Simulation summary

With LDA+SOC, we obtain for HgMnSe$_2$ (space group R$\bar{3}$m, #166) a magnetization M of 0.6 μB per atom.